Formula  Space group  Theory  Enthalpy of formation [eV per atom]
Br6PuTl2  P2_1/c  r2SCAN+U  -1.37
Ge2IrZr2  P4/mbm  r2SCAN  -0.89
MgPt5Ag2  I4/mmm  r2SCAN  -0.30
SrAgGaSn2  I-4m2  r2SCAN  -0.34
La5Pt4Sc4  I4/m  r2SCAN  -0.81
Co4In5Pd  P4/mmm  r2SCAN  0.03
CGaSbSc4  Cmcm  r2SCAN  -0.86
Y2Co2AlSn3  Cm  r2SCAN  -0.45
FeNi3Pd  P-1  r2SCAN  -0.05
Ba4Zn  I4/mmm  r2SCAN  -0.08
C4H10Cu2I2N2  C2/c  r2SCAN+rVV10  -0.18
AcO6PaSr2  P2_1/c  r2SCAN  -3.54
Na2NiNpO6  I4/mmm  r2SCAN+U  -2.06
NbMnSn4  P6222  r2SCAN  -0.06
Ag2F8Sr  I-4  r2SCAN  -2.05
Ge4La3  Immm  r2SCAN  -0.85
Ge6Y4Zn5  Cmc2_1  r2SCAN  -0.64
BCrNa3O7P  P2_1/m  r2SCAN+U  -2.47
RhTi3  Cmcm  r2SCAN  -0.47
LaSe4Sr2Y  P2/m  r2SCAN+rVV10  -2.23
Cs2Li2TiS4  P42/mcm  r2SCAN+rVV10  -1.63
CaHfPt  P4/nmm  r2SCAN  -0.84
AlRhZnZr  F-43m  r2SCAN  -0.69
AgLiO6Pa2  R3  r2SCAN  -3.04